Within r2SCANh, ordered Hf<sub>0.25</sub>Zr<sub>0.75</sub>O<sub>2</sub> [Pm] is found to have an E<sub>onset</sub> (α = 10 μm⁻¹) of 5.920 eV, a reflectance R at λ = 589 nm of 15.73 %, a n(589 nm) of 2.315, an imaginary refractive index (589 nm) of 0.000, a n(193 nm) of 3.239 and an imaginary refractive index (193 nm) of 0.398. Within PBEsol+DMFT, Pt<sub>Co</sub> in Heusler Co<sub>2</sub>MnGa [Fm-3m] (1/16 substitution) is found to have a largest paramagnetic-state d-shell local moment at long times of 3.319 μ_B and a max. d-shell μ<sub>inst</sub> of 3.523 μ_B. CoCu<sub>7</sub>Pd [Imm2] was studied in EAM (force field), where its bulk elastic modulus equals 126 GPa. Within PBEsol+U, N<sub>O</sub> (site 2 of 7) in Li<sub>2</sub>Ti<sub>6</sub>O<sub>13</sub> [C2/m] (doped with 7.69% nitrogen) is found to have a net magnetic moment of the simulation cell (spin only) of 1 μ_B and a maximum local spin moment of 0.627 μ_B. V<sub>N</sub> (q = 0) in Ti<sub>4</sub>AuSbN<sub>2</sub> [P-6m2] (32-site supercell, all Δμ = 0 relative to the elemental phases) was studied in OFR2 (remark: doubtful: it includes the strain energy of another functional's geometry), where its defect formation enthalpy ΔH<sub>f</sub> equals 4.16 eV. Mg<sub>2</sub>BeCd<sub>3</sub>Te<sub>6</sub> [P3m1] was studied in revTPSS, where its ΔE<sub>f</sub> equals -0.49 eV/atom. Within RS-DDH, palmierite-type Ba<sub>3</sub>Nb<sub>2</sub>O<sub>8</sub> is found to have a calculated widest gap in the density of states around E<sub>F</sub> of 7.117 eV and a calculated HOMO-LUMO gap of 7.117 eV. V<sub>Br</sub> (q = 0) (site 2 of 2) in MnBr<sub>2</sub> [P6<sub>3</sub>mc] (bromine-rich, 24 atoms/cell) was studied in rev-vdW-DF2, where its defect formation enthalpy ΔH<sub>f</sub> equals 3.18 eV. Sb<sub>Pd</sub> (q = 0) (next to 3 Mg, 7 Pd and 2 Sb) in MgPd<sub>4</sub>Sb [C2/m] (36-atom simulation cell) was studied in TM, where its electronic DOS in a window of about ±0.4 eV centered on the Fermi energy equals 0.385 states/eV per atom. Within DFT (PBEsol), Cd<sub>3</sub>Zn<sub>2</sub>Se<sub>2</sub>Te<sub>3</sub> [Imm2] is found to have a calculated smallest direct gap of 0.554 eV. Within HSE06 hybrid DFT, ordered InP<sub>0.8</sub>As<sub>0.2</sub> [R-3m] is found to have a calculated band-gap energy of 0.00 eV. the MgScAu<sub>2</sub>Si<sub>2</sub>(11-20) surface [P-6m2] (d<sub>slab</sub> = 4.2 Å) was studied in r2SCAN meta-GGA, where its E<sub>surf</sub> equals 1.34 J/m^2. A 2D sheet of Hf<sub>4</sub>TiSSe<sub>9</sub> [Cm] (N = 2 layers) was studied in HSEsol, where its calculated smallest direct gap equals 0.867 eV. Within r2SCAN meta-GGA, Y<sub>3</sub>AlInN<sub>5</sub> [Imm2] is found to have a density of 6.029 g/cm^3, a mean nearest-neighbour distance of 2.286 Å, a length of lattice vector a of 3.317 Å, a lattice parameter b of 4.780 Å, a lattice constant c of 16.63 Å and an average bond length from In to its 6 closest atoms of 2.416 Å. Within HSE06 hybrid DFT, Te<sub>Bi</sub> (next to 4 Bi and 4 La) in LaGaBi<sub>2</sub> [P6/mmm] (1/24 substitution) is found to have a substitution energy of -0.64 eV. A film, in (001) orientation, of Sr<sub>2</sub>PdIn<sub>2</sub> (thickness t ≈ 11 Å (ordered-cell indices)) was studied in DFT (PBEsol), where its work function φ equals 3.15 eV. the Sc<sub>3</sub>VRu<sub>4</sub>(110) surface [P4/mmm] (d<sub>slab</sub> = 4.4 Å) was studied in HSE06 hybrid DFT (remark: doubtful: it includes the strain energy of another functional's geometry), where its E<sub>surf</sub> equals 2.21 J/m^2. The (001) surface of YAgSe2 [P-421m] (12.8 Å film) was studied in HSE06 hybrid DFT, where its mean nearest-neighbour distance equals 2.728 Å, its slab thickness between the outermost nuclei equals 11.04 Å and its minimum distance between any two atoms equals 2.699 Å. ordered SnAs<sub>0.8</sub>P<sub>0.2</sub> [I4/mmm] was studied in r2SCAN meta-GGA, where its calculated band-gap energy equals 0.00 eV. Within r2SCAN+SOC, Ta<sub>Mo</sub> (q = 0) (site 1 of 5) in Ta<sub>3</sub>Mo<sub>5</sub> [R3m] (tantalum-rich, 32 atoms/cell) is found to have a defect formation enthalpy ΔH<sub>f</sub> of -0.54 eV. the Sc<sub>4</sub>FeCo<sub>3</sub>(100) surface [I4/mmm] (d<sub>slab</sub> = 4.3 Å) was studied in HSE06 hybrid DFT (remark: doubtful: it includes the strain energy of another functional's geometry), where its E<sub>surf</sub> equals 1.09 J/m^2. Lu<sub>i</sub> (q = 0) in Lu<sub>2</sub>O<sub>2</sub>Se [P6<sub>3</sub>/mmc] (30-site supercell, all Δμ = 0 relative to the elemental phases) was studied in DFT (PBEsol), where its defect formation enthalpy ΔH<sub>f</sub> equals 4.75 eV. SrMg<sub>2</sub>H<sub>6</sub> [P-31m] was studied in HSE06 hybrid DFT, where its length of lattice vector a equals 5.132 Å, its lattice constant c equals 5.133 Å, its density equals 2.018 g/cm^3, its mean nearest-neighbour distance equals 1.998 Å and its minimum distance between any two atoms equals 1.944 Å. A neutral N interstitial in AgIn2 [Fm-3m] (24-atom cell) was studied in r2SCAN meta-GGA, where its maximum atomic displacement in the host lattice equals 0.517 Å.